DFT results

At the SOGGA level, a CuAuRh2Sc4(10-10) slab (R-3m) (5.3 Å slab) shows a calculated band gap of 0.00 eV.
According to DFT-HSE06, a CuAu5(010) slab (Amm2) (4.3 Å slab) has a calculated band gap of 0.00 eV.